tetragonal (P42/nmc) ZrO2 with Er on 6.25% of the cation sites and compensating vacancies on 1.56% of the O sites, clamped to the polar phase's (111) plane at +2% biaxial strain, in its own lowest orientation, one quasi-random Zr30Er2O63 cell by r²SCAN+rVV10 (remark: the tetragonal cell is distorted, and is tetragonal only on average) => mean Z* of Er 3.97 e, mean Z* of Zr 5.35 e, mean Z* of O -2.67 e